Calculated properties

At the DFT (r2SCAN) level, YNiGa₄ in Cmcm shows a D_calc of 7.02 g/cc, a formation energy with respect to competing phases of 8 meV per atom, an energy of cohesion of 3.92 eV/atom and a total DOS at the Fermi energy of 0.30 per eV per atom.
At the DFT (r2SCAN) level, Sr₉Ni in R3m shows a D_calc of 2.77 g/cc and an energy of cohesion of 2.06 eV/atom.
According to DFT (r2SCAN), Nb₅VSi₂ in I4/mcm (no spin) has a D_calc of 7.17 g/cc, an energy of cohesion of 6.14 eV/atom and a total DOS at the Fermi energy of 0.56 per eV per atom.
At the r²SCAN+rVV10 level, Ac₃Au₃Sb₄ in I4̄3d shows a D_calc of 10.40 g/cc, a formation energy with respect to competing phases of -93 meV per atom and an energy of cohesion of 4.49 eV/atom.
At the DFT (r2SCAN) level, RbPt4P in P3m1 shows a D_calc of 9.04 g/cc, a formation energy with respect to competing phases of 180 meV per atom, an energy of cohesion of 4.63 eV/atom and a total DOS at the Fermi energy of 0.69 per eV per atom.
According to r²SCAN+U, HgCrF6 in R-3 has a D_calc of 5.63 g/cc.
According to DFT-PBE, MnTiF₆ in R3̄ has a D_calc of 2.86 g/cc, a formation energy with respect to competing phases of -67 meV per atom and an energy of cohesion of 5.06 eV/atom. When MnTiF6 (VF3 type, R-3c) is measured, the density is 3.09 g/cm³ (powder, X-ray density).
At the r²SCAN+rVV10 level, CdPt₃O₆ in Cmmm shows a D_calc of 11.33 g/cc, a formation energy with respect to competing phases of -76 meV per atom and an energy of cohesion of 4.56 eV/atom.
According to DFT (r2SCAN), Ca₂ZrAu₃Sn₃ in Imm2 has a D_calc of 8.39 g/cc, a formation energy with respect to competing phases of -1 meV per atom, an energy of cohesion of 4.04 eV/atom and a total DOS at the Fermi energy of 0.38 per eV per atom.
At the r²SCAN+U level, LiNd₃YbNiO₈ in C2 shows a D_calc of 7.20 g/cc and a formation energy with respect to competing phases of 61 meV per atom.
At the DFT-PBE level, K₂HfTe₃ in C2/m shows a D_calc of 4.91 g/cc, a formation energy with respect to competing phases of 11 meV per atom and an energy of cohesion of 3.55 eV/atom.
According to DFT (r2SCAN), BeV₂O₆ in I4/mmm has a D_calc of 1.68 g/cc and an energy of cohesion of 5.91 eV/atom.